Calculated properties

transition-state theory on r2SCAN+rVV10 run on TiN(111) + 1 ML O (next-layer N sites) + 1/3 ML H (on O), MoCl5 adsorbed on a full inhibitor layer of trimethoxy(propyl)silane (bound by Si(nPr)(OMe)3 + H* → SiC5H13O2* + CH4O; 1.8 per nm²), less one molecule per cell,, 1.62 nm² slab cell, gas phase at 10 Pa (remark: not checked against measurements; each molecule is taken to wait as the bound ion; the adsorbed precursor is ionized, so this holds only at about one per cell; with estimated vibrations) finished: log10(equilibrium coverage) of the molecularly adsorbed species at 400 °C, as a fraction of sites and with reactions neglected = 0.0
transition-state theory on rev-vdW-DF2//r2SCAN+rVV10 run on a-SiO₂ (4.1 OH/nm²), WF6 adsorbed on a full inhibitor layer of acetic acid (bound by AcOH + OH* → C2H3O2* + H2O; 3.4 per nm²), 1.45 nm² slab cell, gas phase at 10 Pa (remark: not checked against measurements; one patch of a glass that a learned potential made; the slab has a lower form; with estimated vibrations) finished: log10(equilibrium coverage) of the molecularly adsorbed species at 400 °C, as a fraction of sites and with reactions neglected = -10.1
transition-state theory on r2SCAN+rVV10 run on bare (110) face of tungsten, isopropoxodimethylaluminium adsorbed on a full inhibitor layer of acetylacetone (enol) (bound by Hacac → C5H7O2* + ½ H2; 2.7 per nm²), less one molecule per cell,, 1.48 nm² slab cell, gas phase at 10 Pa (remark: not checked against measurements; with estimated vibrations) finished: log10(equilibrium coverage) of the molecularly adsorbed species at 250 °C, as a fraction of sites and with reactions neglected = 0.0
transition-state theory on ωB97M-V//r2SCAN+rVV10 run on amorphous Si₃N₄, surface groups: 4.3 NH₂/nm² + 4.3 NH/nm², bis(ethylcyclopentadienyl)ruthenium adsorbed on a full inhibitor layer of acetic acid (bound by AcOH + NH2* → C2H3O2* + NH3; 4.3 per nm²), less one molecule per cell,, 1.16 nm² slab cell, gas phase at 10 Pa (remark: not checked against measurements; one patch of a glass that a learned potential made; the slab has a lower form; with estimated vibrations) finished: log10(equilibrium coverage) of the molecularly adsorbed species at 250 °C, as a fraction of sites and with reactions neglected = -4.4
transition-state theory on optB88-vdW//r2SCAN+rVV10 run on Cu2O(100) with 5.6 bridging OH per nm² (a model of copper's native oxide), MoCl5 adsorbed on a full inhibitor layer of ethanol (bound by EtOH + OH* → C2H5O* + H2O; 5.6 per nm²), 1.43 nm² cell, gas at 10 Pa (remark: not checked against measurements; the adsorbed precursor is ionized, so this holds only at about one per cell; with estimated vibrations) finished: log10(equilibrium coverage) of the molecularly adsorbed species at 400 °C, as a fraction of sites and with reactions neglected = -5.5
transition-state theory on HSE06-D3(BJ)//r2SCAN+rVV10 run on amorphous Al2O3 with 7.2 OH per nm², bis(cyclopentadienyl)dihydridomolybdenum adsorbed on a full inhibitor layer of acetic acid (bound by AcOH + OH* → C2H3O2* + H2O; 5.4 per nm²), 1.11 nm² cell, gas at 10 Pa (remark: not checked against measurements; one patch of a glass that a learned potential made; the reference layer relaxed to a lower form; the slab has a lower form; with estimated vibrations) finished: log10(equilibrium coverage) of the molecularly adsorbed species at 250 °C, as a fraction of sites and with reactions neglected = -7.7
transition-state theory on r2SCAN+rVV10 run on bare (111) face of platinum, MoCl5 adsorbed on a full inhibitor layer of bis(dimethylamino)dimethylsilane (bound by SiMe2(NMe2)2 → SiC6H17N2* + ½ H2; 1.2 per nm²), less one molecule per cell,, 1.67 nm² slab cell, gas phase at 10 Pa (remark: not checked against measurements; with estimated vibrations) finished: log10(equilibrium coverage) of the molecularly adsorbed species at 400 °C, as a fraction of sites and with reactions neglected = 0.0
transition-state theory on rev-vdW-DF2//r2SCAN+rVV10 run on bare Mo(110), MoO2Cl2 adsorbed on a full inhibitor layer of 2,2,6,6-tetramethyl-3,5-heptanedione (enol) (bound by Hthd → C11H19O2* + ½ H2; 1.3 per nm²), less one molecule per cell,, 1.54 nm² cell, gas at 10 Pa (remark: not checked against measurements; with estimated vibrations) finished: log10(equilibrium coverage) of the molecularly adsorbed species at 400 °C, as a fraction of sites and with reactions neglected = 0.0
transition-state theory on r2SCAN+rVV10 run on bare (0001) face of ruthenium, H2 adsorbed on a full inhibitor layer of 3-hexyne (bound by hexyne → C6H9* + ½ H2; 3.2 per nm²), 1.57 nm² slab cell, gas phase at 10 Pa (remark: this method missed its lab check on layers' densities and losses) finished: log10(equilibrium coverage) of the molecularly adsorbed species at 250 °C, as a fraction of sites and with reactions neglected = -6.8
transition-state theory on rev-vdW-DF2//r2SCAN+rVV10 run on clean TiSi₂(001) with the C54 structure, MoCl5 adsorbed on a full inhibitor layer of butanal (bound by butanal → C4H7O* + H*; 3.8 per nm²), 1.57 nm² slab cell, gas phase at 10 Pa (remark: not checked against measurements; the inhibitors move aside, over an unknown barrier; the slab has a lower form; with estimated vibrations) finished: log10(equilibrium coverage) of the molecularly adsorbed species at 400 °C, as a fraction of sites and with reactions neglected = 0.0
transition-state theory on optB88-vdW//r2SCAN+rVV10 run on amorphous InGaZnO4 with 6.9 OH per nm², (dimethylamino)trimethylsilane adsorbed, 1.16 nm² cell, gas at 10 Pa (remark: not checked against measurements; one patch of a glass that a learned potential made; the slab has a lower form) finished: log10(equilibrium coverage) of the molecularly adsorbed species at 250 °C, as a fraction of sites and with reactions neglected = -4.7
transition-state theory on r2SCAN+rVV10 run on bare Cu(111), tricarbonyl(2,3-dimethylbutadiene)ruthenium adsorbed on a full inhibitor layer of pyridine (bound by pyridine → C5H4N* + ½ H2; 4.7 per nm²), 1.48 nm² cell, gas at 10 Pa (remark: not checked against measurements; with estimated vibrations) finished: log10(equilibrium coverage) of the molecularly adsorbed species at 250 °C, as a fraction of sites and with reactions neglected = -10.4
transition-state theory on HSE06-D3(BJ)//r2SCAN+rVV10 run on amorphous Ta2O5 with 4.7 OH per nm², bis(dimethylamino)dimethylsilane adsorbed, 1.27 nm² cell, gas at 10 Pa (remark: not checked against measurements; one patch of a glass that a learned potential made; the slab has a lower form) finished: log10(equilibrium coverage) of the molecularly adsorbed species at 250 °C, as a fraction of sites and with reactions neglected = -2.3
transition-state theory on rev-vdW-DF2//r2SCAN+rVV10 run on hydroxylated m-ZrO₂(1̄11) surface (4.5 bridging OH/nm²), trichloro(cyclopentadienyl)hafnium adsorbed, 1.33 nm² slab cell, gas phase at 10 Pa (remark: not checked against measurements; includes a rearrangement of the surface) finished: log10(equilibrium coverage) of the molecularly adsorbed species at 250 °C, as a fraction of sites and with reactions neglected = 0.0
transition-state theory on ωB97M-V//r2SCAN+rVV10 run on amorphous WO3 with 4.1 OH per nm² (a model of tungsten's native oxide), MoO2Cl2 adsorbed on a full inhibitor layer of butanethiol (bound by BuSH + OH* → C4H9S* + H2O; 4.1 per nm²), less one molecule per cell,, 1.46 nm² cell, gas at 10 Pa (remark: not checked against measurements; one patch of a glass that a learned potential made; with estimated vibrations) finished: log10(equilibrium coverage) of the molecularly adsorbed species at 400 °C, as a fraction of sites and with reactions neglected = -7.5
transition-state theory on r2SCAN+rVV10 run on native-oxide model for ruthenium consisting of a disordered RuO₂ layer on Ru(0001) with 3.8 OH per square nanometre, MoF6 adsorbed, 1.57 nm² slab cell, gas phase at 10 Pa (remark: not checked against measurements; a structure isn't fully relaxed; one patch of a glass that a learned potential made; the reference surface relaxed to a lower form) finished: log10(equilibrium coverage) of the molecularly adsorbed species at 250 °C, as a fraction of sites and with reactions neglected = 0.0
transition-state theory on HSE06-D3(BJ)//r2SCAN+rVV10 run on AlN(0001), with NH2 on three in four of the top Al atoms and NH3 on the rest, bis(cyclopentadienyl)ruthenium adsorbed, 1.00 nm² cell, gas at 10 Pa (remark: not checked against measurements; the polar slab has an unscreened field) finished: log10(equilibrium coverage) of the molecularly adsorbed species at 250 °C, as a fraction of sites and with reactions neglected = -7.4
transition-state theory on optB88-vdW//r2SCAN+rVV10 run on amorphous HfO2 with 6.7 OH per nm², tetrakis(dimethylamido)hafnium adsorbed on a full inhibitor layer of CF3COOH (bound by CF3COOH + OH* → C2O2F3* + H2O; 4.2 per nm²), less one molecule per cell,, 1.19 nm² cell, gas at 10 Pa (remark: not checked against measurements; one patch of a glass that a learned potential made; with estimated vibrations) finished: log10(equilibrium coverage) of the molecularly adsorbed species at 250 °C, as a fraction of sites and with reactions neglected = -4.6
transition-state theory on HSE06-D3(BJ)//r2SCAN+rVV10 run on Si(100)-(2×1), with one Cl on each dimer atom, (dimethylamino)trimethylsilane adsorbed, 1.18 nm² cell, gas at 10 Pa (remark: not checked against measurements) finished: log10(equilibrium coverage) of the molecularly adsorbed species at 250 °C, as a fraction of sites and with reactions neglected = -8.9
transition-state theory on rev-vdW-DF2//r2SCAN+rVV10 run on a-TiO₂ (4.1 OH/nm²), bis(ethylcyclopentadienyl)ruthenium adsorbed on a full inhibitor layer of aniline (bound by aniline + OH* → C6H6N* + H2O; 2.7 per nm²), 1.46 nm² slab cell, gas phase at 10 Pa (remark: not checked against measurements; one patch of a glass that a learned potential made; with estimated vibrations) finished: log10(equilibrium coverage) of the molecularly adsorbed species at 250 °C, as a fraction of sites and with reactions neglected = -5.3